Simulation summary

formula & symmetry & theory & lowest q = 0 optical phonon frequency ν_opt (minus sign if imaginary) [cm-1] \\
\hline
Ta3Ge2Si4 & C222 & DFT-PBE & 92.80 \\